DFT results

Crystal  Space group  Case  observed  Theory  Remark  Result
tetragonal CaC4Se4  I4_1/amd  -  -  HSE06 hybrid DFT  -  computed minimum direct band gap 1.751 eV
hexagonal YFrO2  P6_3/mmc  -  -  DFT-LDA  -  average volume per atom 18.1 Å³/atom
orthorhombic Cs4Au2PBi  Amm2  -  -  DFT (PBEsol)  doubtful  mean electronic dielectric constant ε_∞ 7.658; long-wavelength index of refraction (isotropic average) 2.767
monoclinic K2HSI  P2_1/m  -  -  PET-MAD-S 1.6 (machine-learned potential)  -  lowest zone-center optical phonon frequency (negative if imaginary) 36.99 cm⁻¹
orthorhombic TaMo2VS8  Pmm2  [010], [100] shear strain component = +3%  -  rVV10  -  N(E) within ~0.4 eV of E_F 0.546 states/eV per atom; strain energy 0.474 meV/atom; tangential stress 0.246 GPa
Pd4Al3  Immm  -  -  DFT-LDA  doubtful: it includes the strain energy of another functional's geometry  enthalpy of formation -0.75 eV atom⁻¹
orthorhombic Co5AlTa2  C222  uniaxially strained by +1.2% along [100]  -  PBEsol+DMFT  -  maximum dynamically screened moment of a d shell in the paramagnetic state 0.576 μ_B; largest instantaneous d-shell magnetic moment 1.532 μ_B; ratio of the quasiparticle effective mass to the band mass 1.633
trigonal InPd9Sb2  P-3m1  [0001], [1-100] shear strain component = +2.25%  -  r2SCAN meta-GGA  without LO-TO splitting  ω_max(Γ) 198 cm⁻¹
rhombohedral Sn2RbCsO3  R-3m  -  -  DFT-LDA  -  computed minimum direct band gap 1.022 eV
trigonal CoSr2BaSi2O8  P-3m1  -  -  rigid-ion Morse (force field)  -  single-crystal elastic constant C44 38.10 GPa; Poisson's ratio ν_H in the Hill approximation 0.278; longitudinal acoustic velocity (polycrystalline average) 5.563 km s⁻¹; polycrystalline shear wave velocity 3.086 km s⁻¹; Debye temperature from elastic constants 428.7 K
NiB  Cmcm  +1.5% shear strain between [010] and [100]  -  HSE06 hybrid DFT  without LO-TO splitting  ω_max(Γ) 797 cm⁻¹
tetragonal ordered Ba0.25Ca0.75S  P4/mmm  -  -  HSE06 hybrid DFT  -  lowest zone-center optical phonon frequency (negative if imaginary) 62.20 cm⁻¹
cubic HgRb2F6  Fm-3m  -  -  PET-MAD-S 1.6 (machine-learned potential)  without LO-TO splitting  ω_max(Γ) 463 cm⁻¹
tetragonal CaKBN2  I-4m2  -  -  sX-LDA  -  computed band-gap energy 1.82 eV
tetragonal Na2TeO4  I4/mmm  -  -  HSE06 hybrid DFT  -  computed band-gap energy 3.13 eV
hexagonal InZrSc  P6_3/mmc  -  -  MS1  -  enthalpy of formation -0.38 eV atom⁻¹
cubic LuBa2PO6  Fm-3m  -  -  PBEsol+D3(BJ)  -  average volume per atom 12.3 Å³/atom
trigonal Mn2PbO6  P-31m  -  -  HSE12s  not the ground state  net magnetic moment μ 0.67 μB/atom
cubic BaSi2  -  (001) biaxial strain, ε = +1.2%  -  PBEsol+D3(BJ)-ATM+SOC  -  strain energy 2.101 meV/atom; half-trace of the in-plane stress tensor (compression negative) 1.172 GPa
hexagonal AlCu5  P-62m  -  -  DFT (PBEsol)  -  enthalpy of formation -0.14 eV atom⁻¹
CaCu2Sn  R-3m  -  -  r²SCAN+rVV10  -  N(E) within ~0.2 eV of E_F 0.238 states/eV per atom
cubic SnO2  Pa-3  -  SnO2 (phase not stated): band gap = 3.6 eV (bulk, approximate)  HISS  -  computed band-gap energy 4.09 eV
monoclinic ordered Sn0.25Ge0.375Si0.375  Pm  -  -  DFT (PBEsol)  -  K_0 66 GPa
La2ZrScGe2  Immm  at 4 GPa  -  r2SCAN meta-GGA  -  d_max from Ge to its first coordination shell 3.236 angstrom; relative volume change -5.462 %
rhombohedral B2AsP  R3m  (2,2) superlattice  -  PET-OMat-S (machine-learned potential)  -  κ_l,avg (300 K) 256.7 W/(m K); basal-plane (⊥ c) lattice thermal conductivity at room temperature 325.9 W/(m K); c-axis lattice thermal conductivity at room temperature 118.5 W/(m K); mean phonon thermal conductivity κ_ph at room temperature, excluding phonon-isotope scattering 273.9 W/(m K)
tetragonal SnTiSr2O6  I4/m  -  -  PBEsol+U+D3(BJ)-ATM  doubtful  refractive index difference n_e − n_o 0.021
tetragonal GaCu2BS4  I-4  -  -  r²SCAN+SOC  -  hole conductivity effective mass (directional harmonic mean) 0.902 m_e
orthorhombic Nb2B3  Imm2  -  -  MS2  -  N(E) within ~0.2 eV of E_F 0.486 states/eV per atom
La2SeF2Cl2  R-3m  -1.2% uniaxial strain along [1-100]  -  rVV10  without LO-TO splitting  ω_max(Γ) 323 cm⁻¹
tetragonal In2Cu4TiMg  P4/mmm  -  -  AM05  -  enthalpy of formation -0.12 eV atom⁻¹
monoclinic W3NiB4  Cm  -  -  r2SCAN meta-GGA  -  lattice parameter a 6.491 angstrom; lattice constant b 6.030 angstrom; c lattice constant 4.328 angstrom; density ρ 13.58 g/cc; ⟨d_NN⟩ 2.033 angstrom; conventional unit cell angle β 109.3 °
tetragonal InPd2Au  I4/mmm  -  -  DFT (PBEsol)  -  product of resistivity and electron mean free path in the ab plane 15.38 10⁻¹⁶ Ω m²; ρλ along the c-axis 7.937 10⁻¹⁶ Ω m²; Poisson's ratio ν_H in the Hill approximation 0.372; longitudinal acoustic velocity (polycrystalline average) 4.137 km s⁻¹; polycrystalline shear wave velocity 1.868 km s⁻¹; Debye temperature from elastic constants 247.5 K